Crystal & System & Theory & Remark & Transition level above valence band of orthorhombic HfO2 (+3/+2) [eV] \\
\hline
an O vacancy with added H near the interface of orthorhombic HfO2(100) on amorphous SiO2 & 0.7 Å into the orthorhombic HfO2 from interface 1 & hybrid DFT (HSE06) & one site in one model; a metastable level; the passivant doesn't stay bonded at the defect; the defect moves or rebonds away from this site; its depth differs with its charge; this method missed its lab check & 5.73 \\